derived from the RPA on the spins' coupling (on r2SCAN+U's orbitals) predicts that hausmannite (manganomanganic oxide) has an absolute total-energy difference between ferromagnetic order and the most favorable alternative spin ordering in the random-phase approximation of 58 meV per magnetic atom. derived from the RPA on the spins' coupling (on r2SCAN+U's orbitals) gives Tl₂NiMn₂O₆ [R3̄, No. 148] an absolute total-energy difference between ferromagnetic order and the most favorable alternative spin ordering in the random-phase approximation of 27 meV per magnetic atom. derived from the RPA on the spins' coupling (on r2SCAN+U's orbitals) predicts that angelellite (Fe4O3(AsO4)2) [P-1] has an absolute total-energy difference between ferromagnetic order and the most favorable alternative spin ordering in the random-phase approximation of 146 meV per magnetic atom. derived from the RPA on the spins' coupling (on r2SCAN+U's orbitals) predicts that rock-salt MnO [Fm-3m] has an absolute total-energy difference between ferromagnetic order and the most favorable alternative spin ordering in the random-phase approximation of 69 meV per magnetic atom.